First-principles data

trigonal LiCu2P (space group P-3m1) by DFT-LDA -> formation enthalpy -0.32 eV/atom
trigonal TmCu3I3Cl3 (space group P31m) by HSE (remark: 4f levels left out) -> computed Eg (direct) 1.60 eV, computed energy gap including spin-orbit interaction 1.36 eV
hexagonal BaAu4Zn6 (space group P-6m2) by r²SCAN -> shear modulus of elasticity 19 GPa, modulus of elasticity in tension 53 GPa
rhombohedral Nb2Be17 (space group R-3m) by r2SCAN-L -> calculated density 3.37 g/cm^3, electronic DOS g(EF) 0.22 per eV per atom [lab value: density = 3.28 g/cm³ (powder, pycnometry)]